First-principles data

1. CaNiC (P42/mmc), on the lattice of CaNiN: PBEsol magnetization M 0.00 Bohr magnetons per atom